First-principles data

HSE06-D3(BJ)//r2SCAN+rVV10 run on clean InP(110) slab, etch step CH3F(g) → CH3 (on 1 P) + F (on 1 In) (CH3F breaking its C-F bond), surface area of 1.47 nm² per cell (remark: not checked against measurements) finished: activation barrier (from the adsorbed state) = 0.83 eV, transition-state energy (relative to the separated reactants) = 0.39 eV, reverse barrier = 1.95 eV
PBE0-D3(BJ) on r2SCAN+rVV10 geometries run on amorphous GeO2, reaction Ge-O + CH3OH → Ge-OCH3 + H-O of one molecule with one Ge-O bond, at one 1.76 Å bond picked as typical, with the attacked Ge bonded to 4 O, and the leaving O to 2 Ge at an angle of 126° to the bond (remark: a learned potential made the glass) finished: calculated gap of the cell at Γ (before the molecule comes) = 5.71 eV, calculated gap of the cell at Γ (with the molecule beside it, before it reacts) = 5.34 eV